compound	space group	system	functional	remark	result
CsCl-type RhIn	Pm-3m	Cd substituting for Rh, 1 in 16	DFT (PBEsol)	-	density of states within about 0.4 eV of the Fermi energy 0.527 states/eV per atom
Nb2MoAl3N6	No. 156	-	OFR2	-	density of states within about 0.4 eV of the Fermi energy 0.487 states/eV per atom
CrAg3S4	No. 121	-	TASK	-	density of states within about 0.4 eV of the Fermi energy 0.389 states/eV per atom; spin polarisation of the electronic states near the Fermi level 68.09 %; maximum local spin moment 2.074 μB
D019 Mg3Y	-	Mg(i)[0] center, 24-site supercell	DFT-LDA	-	density of states within about 0.4 eV of the Fermi energy 0.678 states/eV per atom
Ag14GaGe	No. 38	V(Ag)[0] center (site 7 of 7), 32-site supercell	DFT (r2SCAN)	-	density of states within about 0.4 eV of the Fermi energy 0.287 states/eV per atom
Sc6Sn2Ge	No. 157	V(Sc)[0] center (11-fold site), 27-site supercell	hybrid DFT (HSE06)	-	density of states within about 0.4 eV of the Fermi energy 0.826 states/eV per atom
Ni3Sn-type Mn3Sn	-	In(Sn) center, 1 out of 6	DFT-LDA	doubtful: the result may owe much to the strain of another method's geometry	density of states within about 0.4 eV of the Fermi energy 0.989 states/eV per atom; spin polarisation of the electronic states near the Fermi level -38.10 %; total magnetic moment per cell 58.83 μB; maximum local spin moment 3.426 μB
Ag2Al	Cm	-	DFT (PBEsol)	-	density of states within about 0.4 eV of the Fermi energy 0.272 states/eV per atom
Sc3Sb2Te	No. 194	-	r2SCAN+SOC	-	density of states within about 0.4 eV of the Fermi energy 0.419 states/eV per atom
CuAs2Se	P3m1	Li substituting for Cu, 1 in 9	DFT-LDA	-	density of states within about 0.4 eV of the Fermi energy 0.497 states/eV per atom
Ta2CrMn8Al	No. 156	V(Mn)[0] center (next to 6 Mn), 36-site supercell	DFT (PBEsol)	-	density of states within about 0.4 eV of the Fermi energy 1.196 states/eV per atom; total magnetic moment per cell 0.000 μB; maximum local spin moment 0.000 μB
TaRhCoZn	No. 216	V(Zn)[0] center, 32-site supercell	BEEF-vdW	-	density of states within about 0.4 eV of the Fermi energy 0.623 states/eV per atom; spin polarisation of the electronic states near the Fermi level 27.52 %; total magnetic moment per cell 5.185 μB; maximum local spin moment 0.699 μB
Sc5Bi4Te	No. 87	O(i)[0] center, 30-site supercell	HISS	-	density of states within about 0.4 eV of the Fermi energy 0.155 states/eV per atom
ZrVNi	Amm2	neutral Zr vacancy (next to 5 Ni, 7 V and 4 Zr), 36-atom cell	r2SCAN+rVV10	-	density of states within about 0.4 eV of the Fermi energy 1.107 states/eV per atom
CaV2O4	I41/amd	Co substituting for V, 1 in 8	DFT (PBEsol)	doubtful: it relaxed to a cell whose proportions differ from the given one's by over 8%	density of states within about 0.4 eV of the Fermi energy 0.765 states/eV per atom; spin polarisation of the electronic states near the Fermi level -17.72 %; total magnetic moment per cell 1.14 μB; maximum local spin moment 2.213 μB
ordered Cs0.5Rb0.5F2	No. 65	-	DFT (PBEsol)	-	density of states within about 0.4 eV of the Fermi energy 0.622 states/eV per atom; G_VRH 12.96 GPa; Young's modulus E in the Hill approximation 32.42 GPa; mixing energy relative to CsF2 and RbF2 in the I4/mmm structure 4.852 meV per atom; isotropic Poisson ratio (VRH) 0.251; longitudinal sound speed in the polycrystalline material 3.052 km/s
Ba3Sr3Mg3Zn2HgN3	No. 47	-	DFT (r2SCAN)	-	density of states within about 0.4 eV of the Fermi energy 0.632 states/eV per atom; highest Γ-point phonon frequency of the simulation cell 570.0 cm⁻¹; mixing energy relative to BaSrMgZnN and BaSrMgHgN in the Pmmm structure -0.422 meV per atom
Sc2Hf3N4	No. 164	W(Hf) center (3-fold site), 1 out of 12	DFT (r2SCAN)	-	density of states within about 0.4 eV of the Fermi energy 0.256 states/eV per atom
Sc10Sb3Te3	P-62m	I substituting for Te, 1 in 6	OFR2	-	density of states within about 0.4 eV of the Fermi energy 0.788 states/eV per atom
Hf5Ga2N3	No. 166	V(Hf)[0] center (site 1 of 3), 40-site supercell	DFT (PBEsol)	-	density of states within about 0.4 eV of the Fermi energy 0.357 states/eV per atom
SrIrGe3	I4mm	-	r2SCAN+SOC	-	density of states within about 0.4 eV of the Fermi energy 0.353 states/eV per atom
CuO (cupric oxide)	No. 131	Sb(Cu) center, 1 out of 16	r2SCAN+rVV10	doubtful: the cells may be in different spin or electronic states, so their differences needn't come from the stated change	density of states within about 0.4 eV of the Fermi energy 0.585 states/eV per atom
LaY4Se5	No. 166	V(Se)[0] center (site 3 of 3), 30-site supercell	hybrid DFT (HSE06)	-	density of states within about 0.4 eV of the Fermi energy 0.447 states/eV per atom
ThAsS	P4/nmm	neutral As vacancy, 24-atom cell	hybrid DFT (HSE06)	doubtful	density of states within about 0.4 eV of the Fermi energy 0.311 states/eV per atom